Calculated properties

Calculations on C8H4As2 (P21/c) with r²SCAN+D3(BJ) yield a m<sub>h</sub>* (harmonic average over directions) of 1.312 m₀.
With rev-vdW-DF2, we obtain for Ga2TeSe (P-6m2) (remark: doubtful: the gap is so narrow that the bands may be inverted) a m<sub>h</sub>* (harmonic average over directions) of 0.126 m₀.
Calculations on CO2 (Pbcn) with rev-vdW-DF2 (remark: doubtful) yield a m<sub>h</sub>* (harmonic average over directions) of 3.179 m₀.
With PBEsol, we obtain for chalcopyrite CuAlSe<sub>2</sub> (+0.5% [001] uniaxial strain) a m<sub>h</sub>* (harmonic average over directions) of 0.321 m₀, a total energy per atom referenced to zero strain of 0.077 meV/atom and a tension-positive uniaxial stress of 0.254 GPa.
With GLLB-SC, we obtain for Cd₂Zn₂SSeTe₂ (Amm2) a m<sub>h</sub>* (harmonic average over directions) of 0.238 m₀.
With mBJ, we obtain for BiAsO<sub>4</sub> (I4<sub>1</sub>/amd) (remark: doubtful) a m<sub>h</sub>* (harmonic average over directions) of 0.906 m₀.
With vdW-DF, we obtain for Cs<sub>3</sub>NbO<sub>4</sub> (Imm2) ((001)-plane biaxial strain: +1.5%) (remark: doubtful) a m<sub>h</sub>* (harmonic average over directions) of 6.438 m₀.
Calculations on HfSnO4 (Pnc2) with PBEsol (remark: doubtful) yield a m<sub>h</sub>* (harmonic average over directions) of 2.366 m₀.
Calculations on I$_6$In$_2$LaNa (R3, No. 146) (uniaxial strain ∥ [0001]: -4.5%) with AM05 yield a m<sub>h</sub>* (harmonic average over directions) of 1.611 m₀.
With HSE06+D3(BJ), we obtain for C<sub>2</sub>F<sub>3</sub>N (P2<sub>1</sub>/c) (at p = 1.5 GPa) (remark: doubtful) a m<sub>h</sub>* (harmonic average over directions) of 5.761 m₀.
Calculations on Cs<sub>2</sub>BaF<sub>4</sub> (I4/mmm) with r²SCAN+D4 (remark: doubtful) yield a m<sub>h</sub>* (harmonic average over directions) of 4.510 m₀.
With TPSS, we obtain for Mg2HfO4 (C2/m) a m<sub>h</sub>* (harmonic average over directions) of 0.899 m₀ and a median energy of optical transitions of 9.346 eV.
Calculations on ordered AlAs<sub>0.8</sub>Sb<sub>0.2</sub> (I-4) with PBEsol yield a m<sub>h</sub>* (harmonic average over directions) of 0.222 m₀, a G<sub>VRH</sub> of 36.79 GPa, a VRH-averaged elastic modulus E of 93.49 GPa, a second-order elastic constant C<sub>11</sub> of 109.3 GPa and a second-order elastic constant C<sub>12</sub> of 42.98 GPa.
With LDA, we obtain for Sr<sub>4</sub>PbS<sub>5</sub> (I4/mmm) a m<sub>h</sub>* (harmonic average over directions) of 0.207 m₀.
Calculations on BeHg<sub>2</sub>Zn<sub>2</sub>S<sub>5</sub> (C222<sub>1</sub>) with r2SCAN yield a m<sub>h</sub>* (harmonic average over directions) of 0.393 m₀.
Calculations on Mg3Cd2ZnSe6 (P3m1) with MGGAC yield a m<sub>h</sub>* (harmonic average over directions) of 0.597 m₀.